DFT results

r²SCAN on r²SCAN+rVV10 geometries run on pristine ruthenium (0001) substrate, surface Ru atom (bonded to H and 9 Ru, and to Si of the adsorbate; 0.1 Å above the adsorbate-free surface's top heavy atom; one of 2 alike) beside reacted SiH3 (split into SiH (on Ru) and 2 × H (on Ru)), adsorbed at a surface density of 0.99 × 10¹⁴ per cm² (remark: other products may be lower) finished: ground-state partial charge on Ru from Bader analysis = -0.19 e, final-state Bader charge of Ru, including the core-hole charge = -0.46 e